With r2SCAN+rVV10, we obtain for the reaction O-H* + Ru(EtCp)2 → O-Ru(EtCp)* + EtCpH (Ru(EtCp)2 = bis(ethylcyclopentadienyl)ruthenium) at a full inhibitor layer of (dimethylamino)trimethylsilane (bound by SiMe3(NMe2) + H* → SiC3H9* + C2H7N; 2.8 per nm²) on Co native oxide surface model: wurtzite CoO(0001), 5.7 OH/nm², all bridging (A = 1.40 nm² per cell) (remark: not checked against measurements; from a constrained structure, not a true saddle) a transition-state energy (relative to the separated reactants) of 5.06 eV, an activation barrier (from the adsorbed state) of 5.65 eV and a shift of the transition-state energy by the inhibitor (inhibited less uninhibited surface, each at its best site) of 4.22 eV.
With rev-vdW-DF2//r2SCAN+rVV10, we obtain for the reaction MoF6 → MoF5* + F* on NH/TiN(111) (1 ML, adsorbed at the next-layer N sites) (A = 0.93 nm² per cell) (remark: r2SCAN+rVV10 missed its lab check on barriers; a structure isn't fully relaxed; crowded by its periodic images; the adsorbed molecule is an ion) an activation barrier (from the adsorbed state) of 1.31 eV.
With r2SCAN+rVV10, we obtain for H2O adsorbed on a full inhibitor layer of butyl(dimethylamino)dimethylsilane (bound by SiMe2(nBu)(NMe2) + H* → SiC6H15* + C2H7N; 2.5 per nm²) on a-HfO2 with an OH site density of 6.7 sites/nm² (A = 1.19 nm² per cell) (remark: one patch of a glass that a learned potential made) a shortest distance from the molecule's O to the surface's Hf of 2.18 Å, a shortest distance from the molecule's H to the surface's O of 1.46 Å, an elongation of the molecule's most stretched O-H bond on adsorption of 8 % and a net Bader charge of the adsorbed molecule of 0.00 e.
With r2SCAN+rVV10, we obtain for the reaction Ru(EtCp)2 → C14H17Ru* + H* (by C-H scission; Ru(EtCp)2 = bis(ethylcyclopentadienyl)ruthenium) at a full inhibitor layer of FC6H4NH2 (bound by FC6H4NH2 → C6H5NF* + ½ H2; 2.5 per nm²), less one molecule per cell, on clean (0001) facet of Ru (A = 1.57 nm² per cell) a Bader charge of the reacting C atom at the transition state of -0.28 e and a Bader charge of the reacting H atom at the transition state of -0.02 e.
With transition-state theory on rev-vdW-DF2//r2SCAN+rVV10, we obtain for the reaction CoCp(CO)2 → Co(CO)2* + C5H5* (CoCp(CO)2 = dicarbonyl(cyclopentadienyl)cobalt) at a full inhibitor layer of (dimethylamino)trimethylsilane (bound by SiMe3(NMe2) → SiC5H14N* + ½ H2; 2.0 per nm²), less one molecule per cell, on bare Co(0001) (1.47 nm² cell, gas at 10 Pa) (remark: not checked against measurements; from a constrained structure, not a true saddle; other bonds change too; the product can fall back, so it assumes a further step that takes 1 s; with estimated vibrations) a log10 of the net rate per site in s⁻¹, ignoring competing reactions (150 °C) of -2.2, a log10 of the net rate per site in s⁻¹, ignoring competing reactions (250 °C) of -1.7 and a log10 of the net rate per site in s⁻¹, ignoring competing reactions (350 °C) of -1.3.
Calculations on the reaction [C5H4N]* + HfCl4 → Cl* + [C5H4N]HfCl3* at a full inhibitor layer of pyridine (bound by pyridine → C5H4N* + ½ H2; 5.2 per nm²) on bare cubic TaN(100), distorted (1.54 nm² cell, gas at 10 Pa) with transition-state theory on optB88-vdW//r2SCAN+rVV10 (remark: not checked against measurements; from a constrained structure, not a true saddle; its electronic state is in doubt; the final products' energy is unknown; the ideal slab's distortion is peculiar to this cell; the reference layer relaxed to a lower form; with estimated vibrations) yield a log10 of the net rate per site in s⁻¹, ignoring competing reactions (150 °C) of -46.4, a log10 of the net rate per site in s⁻¹, ignoring competing reactions (250 °C) of -37.7 and a log10 of the net rate per site in s⁻¹, ignoring competing reactions (350 °C) of -31.8.
Calculations on the reaction [C5H7O2]* + Ru(PhEt)(Et-chd) → [C5H7O2]Ru(PhEt)* + Et-chd (Ru(PhEt)(Et-chd) = (1-ethyl-1,4-cyclohexadiene)(ethylbenzene)ruthenium) at a full inhibitor layer of acetylacetone (enol) (bound by Hacac + NH2* → C5H7O2* + NH3; 3.4 per nm²) on a-Si3N4 with 4.3 NH2/nm² and 4.3 NH/nm² (in-plane cell area 1.16 nm², pressure of the gas 10 Pa) with transition-state theory on r2SCAN+rVV10 (remark: not checked against measurements; crowded by its periodic images; from a constrained structure, not a true saddle; its edge-sharing tetrahedra may be unusually reactive; one patch of a glass that a learned potential made; the products lie above the transition state; the slab has a lower form; with estimated vibrations) yield a log10 of the net rate per site in s⁻¹, ignoring competing reactions (150 °C) of -21.8, a log10 of the net rate per site in s⁻¹, ignoring competing reactions (250 °C) of -16.8 and a log10 of the net rate per site in s⁻¹, ignoring competing reactions (350 °C) of -13.4.
With transition-state theory on HSE06-D3(BJ)//r2SCAN+rVV10, we obtain for the reaction C2F3O2* + H2O → CF3COOH + OH* at a full inhibitor layer of CF3COOH (bound by CF3COOH + OH* → C2O2F3* + H2O; 3.4 per nm²) on amorphous SiO2 with 4.1 OH per nm² (1.45 nm² cell, gas at 10 Pa) (remark: r2SCAN+rVV10 missed its lab check on layers' densities and losses; an unconfirmed saddle; one patch of a glass that a learned potential made; the slab has a lower form; with estimated vibrations) a Arrhenius activation energy of the reaction from the adsorbed state (250 °C) of 0.82 eV, a log10 of the rate constant of the reaction from the adsorbed state in s⁻¹ (250 °C) of 6.8, a log10 of the reverse rate constant in s⁻¹ (250 °C) of 7.5 and a log10 of the reaction probability per collision (250 °C) of -5.2.
Calculations on the reaction O-H* + MoO2Cl2 → O-MoOCl2(OH)* on GaN(0001), with OH on three in four of the top Ga atoms and H2O on the rest (1.05 nm² cell) with optB88-vdW//r2SCAN+rVV10 (remark: not checked against measurements; other bonds change too; the polar slab has an unscreened field; the slab has a lower form) yield a reaction energy (from the separated reactants to the adsorbed products) of -0.84 eV.
Calculations on the reaction Ru(EtCp)2 → Ru(EtCp)* + EtCp* (Ru(EtCp)2 = bis(ethylcyclopentadienyl)ruthenium) at a full inhibitor layer of butanethiol (bound by BuSH + OH* → C4H9S* + H2O; 5.5 per nm²) on hydroxyl-covered wurtzite ZnO(0001) (bridging OH coverage 5.6 nm⁻²) (in-plane cell area 1.44 nm², pressure of the gas 10 Pa) with transition-state theory on optB88-vdW//r2SCAN+rVV10 (remark: not checked against measurements; from a constrained structure, not a true saddle; the final products' energy is unknown; the polar slab has an unscreened field; with estimated vibrations) yield a log10 of the net rate per site in s⁻¹, ignoring competing reactions (150 °C) of -115.7, a log10 of the net rate per site in s⁻¹, ignoring competing reactions (250 °C) of -93.7 and a log10 of the net rate per site in s⁻¹, ignoring competing reactions (350 °C) of -78.8.
With transition-state theory on rev-vdW-DF2//r2SCAN+rVV10, we obtain for MoO2Cl2 adsorbed on a full inhibitor layer of (dimethylamino)trimethylsilane (bound by SiMe3(NMe2) → SiC3H9* + C2H6N*; 1.2 per nm²), less one molecule per cell, on W(110) with a (2×1) overlayer of 0.5 ML O in threefold hollow sites (in-plane cell area 1.70 nm², pressure of the gas 10 Pa) (remark: not checked against measurements; with estimated vibrations) a log10 of the equilibrium fractional coverage by the intact molecule, ignoring reactions (400 °C) of -0.8.
Calculations on the reaction Mo(MeCp)(CO)(NO)* + H2 → Mo(MeCp)(CO)(NO)(H2) (which leaves the surface) on AlN(0001), with NH2 on three in four of the top Al atoms and NH3 on the rest, carrying the product of Mo(MeCp)(CO)2(NO) → Mo(MeCp)(CO)(NO)* + CO (A = 1.00 nm² per cell) with optB88-vdW//r2SCAN+rVV10 (remark: not checked against measurements; the polar slab has an unscreened field) yield an activation barrier (from the adsorbed state) of 0.88 eV, a transition-state energy (relative to the separated reactants) of 0.73 eV, a reaction energy (from the separated reactants to the adsorbed products) of 0.01 eV, a reaction energy (from the separated reactants to the separated products) of 0.73 eV and a desorption energy of the gaseous product of 0.72 eV.